DFT results

compound & space group & system & functional & remark & on-site force constant of Ba along the softest direction [eV/Å²] & Ba self-force constant in the principal direction of intermediate stiffness [eV/Å²] & largest eigenvalue of the on-site force-constant matrix of Ba [eV/Å²] \\
\hline
3C-SiC & F-43m & Ba on Si's site, charge +2, 4 unpaired electrons & GGA-PBEsol & one k-point may split these falsely by several percent & 12.7 & 12.7 & 13.2 \\